DFT results

compound & symmetry & functional & mean distance d_avg of the 6 nearest atoms from the Ge site [Å] \\
\hline
monoclinic Ge3Sn2Se2Te3 & C2/m, no. 12 & PBEsol & 2.913 \\